[DFT-HSE06] rock-salt ScAs (space group Fm-3m), As 3d5/2 core level: binding energy from the Fermi level = 39.60 eV
[DFT-HSE06] ordered HgTe0.25Se0.25S0.5 (space group I-42m), Te(3d5/2) photoemission peak: binding energy from the Fermi level = 568.85 eV
[DFT-r2SCAN] AlB2-type CrB2 (space group P6/mmm), Cr 2p core level, reference: chromium, in space group 229: binding energy from the Fermi level = 573.86 eV
[DFT-r2SCAN] Al3N4Ti (space group Pm-3m), Ti(2p) photoemission peak, reference: titanium, in space group 194: binding energy from the Fermi level = 453.73 eV, binding energy shift = -0.07 eV, screening part of the shift = -0.94 eV
[DFT-HSE06] ordered InSb0.25As0.75 (space group P-43m), In(3d5/2) photoemission peak: binding energy from the Fermi level = 441.45 eV